gas-phase dissociation Ge(dmamp)2 → Ge(dmamp) + dmamp, dmamp: 1-dimethylamino-2-methyl-2-propoxo; ωB97M-V//ωB97X-D3(BJ) (remark: not checked against measurements); bond dissociation energy D_0: 4.19 eV
gas-phase dissociation ZnEt(NH2) → Zn(NH2) + C2H5; CCSD(T)//ωB97X-D3(BJ) (remark: not checked against measurements); bond dissociation energy D_0: 3.14 eV
TaOI + I channel of gas-phase TaOI₂ dissociation; B2GP-PLYP-D3(BJ)//ωB97X-D3(BJ) (remark: not checked against measurements; includes a large, rough spin-orbit shift; a ground state's spin is unsure); bond dissociation energy D_0: 3.93 eV
removal of SH from gaseous Sn(SH)₂ to leave Sn(SH); r²SCAN-D4//ωB97X-D3(BJ) (remark: not checked against measurements); bond dissociation energy D_0: 3.09 eV
gas-phase dissociation SnMe3(dmp) → SnMe3 + dmp, dmp: 3-dimethylaminopropyl; r²SCAN-D4//ωB97X-D3(BJ) (remark: not checked against measurements); bond dissociation energy D_0: 2.60 eV
gas-phase dissociation SiMe2I → SiMe2 + I; B2GP-PLYP-D3(BJ)//ωB97X-D3(BJ) (remark: not checked against measurements); bond dissociation energy D_0: 2.42 eV
gas-phase dissociation SiMe3(NHSiMe3) → SiMe3 + NHSiMe3; ωB97M-V//ωB97X-D3(BJ) (remark: not checked against measurements); bond dissociation energy D_0: 5.03 eV
the gas-phase dissociation BF3(thf) → BF2(thf) + F, thf: tetrahydrofuran; B2GP-PLYP-D3(BJ)//ωB97X-D3(BJ) (remark: not checked against measurements); bond dissociation energy D_0: 7.40 eV
gas-phase dissociation C4F10 → n-C3F7 + CF3, parent molecule: decafluorobutane; PBE0-D3(BJ)//ωB97X-D3(BJ) (remark: not checked against measurements); bond dissociation energy D_0: 3.58 eV
gas-phase dissociation AlMe2(OSiMe3) → AlMe2 + OSiMe3; B2GP-PLYP-D3(BJ)//ωB97X-D3(BJ) (remark: not checked against measurements); bond dissociation energy D_0: 5.94 eV
dissociation of gaseous WF into W and F atoms; ωB97M-V//ωB97X-D3(BJ) (remark: not checked against measurements; a ground state's spin is unsure); bond dissociation energy D_0: 5.46 eV
gas-phase dissociation Ni(CO)2(NMe3) → Ni(CO)(NMe3) + CO; r²SCAN-D4//ωB97X-D3(BJ) (remark: not checked against measurements); bond dissociation energy D_0: 1.62 eV
gas-phase dissociation Se(SiMe3)F → SeF + SiMe3; CCSD(T)//ωB97X-D3(BJ) (remark: not checked against measurements); bond dissociation energy D_0: 3.35 eV
gas-phase dissociation GaMe2(NSi2H6) → GaMe(NSi2H6) + CH3; B2GP-PLYP-D3(BJ)//ωB97X-D3(BJ) (remark: not checked against measurements); bond dissociation energy D_0: 3.20 eV
gas-phase dissociation AlBr3(NCMe) → AlBr3 + MeCN, NCMe: acetonitrile; ωB97M-V//ωB97X-D3(BJ) (remark: not checked against measurements); bond dissociation energy D_0: 1.18 eV
dissociation of gaseous CN into N and C atoms, parent molecule: cyano radical; r²SCAN-D4//ωB97X-D3(BJ) (remark: not checked against measurements); bond dissociation energy D_0: 7.58 eV
gas-phase dissociation SiF2(OtBu) → SiF(OtBu) + F; ωB97M-V//ωB97X-D3(BJ) (remark: not checked against measurements); bond dissociation energy D_0: 4.32 eV
the gas-phase dissociation Al(nPr)Cl → Al(nPr) + Cl; PBE0-D3(BJ)//ωB97X-D3(BJ) (remark: not checked against measurements); bond dissociation energy D_0: 3.82 eV
the gas-phase dissociation NbMe4 → NbMe3 + CH3; ωB97M-V//ωB97X-D3(BJ) (remark: not checked against measurements); bond dissociation energy D_0: 2.92 eV
gas-phase dissociation SnMe2(NMe2) → SnMe(NMe2) + CH3; ωB97M-V//ωB97X-D3(BJ) (remark: not checked against measurements); bond dissociation energy D_0: 1.23 eV
gas-phase dissociation Ir(hfac)(C2H4) → Ir(C2H4) + hfac, hfac: hexafluoroacetylacetonato; r²SCAN-D4//ωB97X-D3(BJ) (remark: not checked against measurements); bond dissociation energy D_0: 4.12 eV
Co(OH) + O channel of gas-phase CoO(OH) dissociation; r²SCAN-D4//ωB97X-D3(BJ) (remark: not checked against measurements); bond dissociation energy D_0: 4.95 eV
the gas-phase dissociation FeF2(CO) → FeF(CO) + F; PBE0-D3(BJ)//ωB97X-D3(BJ) (remark: not checked against measurements); bond dissociation energy D_0: 4.68 eV
gas-phase dissociation AlBr3(NCMe) → AlBr2(NCMe) + Br, NCMe: acetonitrile; CCSD(T)//ωB97X-D3(BJ) (remark: not checked against measurements); bond dissociation energy D_0: 4.54 eV